Simulation summary

Ge(100)(2×1) with 0.5 ML SH and 0.5 ML H paired on each dimer, with SH confined to one side of the row, W atom (in F5W; bonded to 5 F, and to S of the surface) of the adsorbed product of the step S-H* + WF6 → S-WF5* + HF, adsorbed at an areal density of 0.78/nm² / HSE06 ΔSCF on r2SCAN+rVV10 geometries (remark: its lab check passed, but had no case like this; its calibration, in a metal, may not carry over; the product may have lower forms; less sure, as electrons probably drifted into a level that the hole pulls down; functionals disagree widely; less sure for a transition metal in a compound) / binding energy E<sub>b</sub> of the tungsten 4f7/2 level with respect to the vacuum level of the surface without adsorbates (calibrated to one measured line) 40.88 eV
adsorbate-free Mo (110) facet, W atom (in Cl3OW; bonded to O and 3 Cl, and to 2 Mo of the surface) of reacted WOCl4 (split into Cl3OW (on Mo) and Cl (on Mo)), adsorbed at an areal density of 0.89/nm² / r2SCAN ΔSCF on r2SCAN+rVV10 geometries (remark: its lab check passed, but had no case like this; its calibration, in a metal, may not carry over; other products may be lower; less sure for a transition metal in a compound) / W 4f7/2 core-level binding energy (CLBE, Fermi-level reference, aligned to one measured peak) 32.06 eV
adsorbate-free W (110) facet, surface W atom (bonded to 10 W, and to Si and Cl of the adsorbate; 0.1 Å above the adsorbate-free surface's top heavy atom) beside reacted SiH3Cl (split into SiH3 (on W) and Cl (on W)), adsorbed at an areal density of 0.88/nm² / PBEsol ΔSCF on r2SCAN+rVV10 geometries (remark: its lab check passed, but had no case like this; other products may be lower) / W 4f7/2 core-level binding energy (CLBE, Fermi-level reference, aligned to one measured peak) 31.24 eV / W 4f7/2 chemical shift referenced to the substrate's own W 4f7/2 line -0.15 eV
adsorbate-free Ir (111) facet, W atom (bonded to 4 N, and to Ir of the surface) of intact adsorbed W(NtBu)2(NMe2)2, adsorbed at an areal density of 0.63/nm² / RPBE ΔSCF on r2SCAN+rVV10 geometries (remark: its lab check passed, but had no case like this; its calibration, in a metal, may not carry over; less sure for a transition metal in a compound) / W 4f7/2 core-level binding energy (CLBE, Fermi-level reference, aligned to one measured peak) 32.39 eV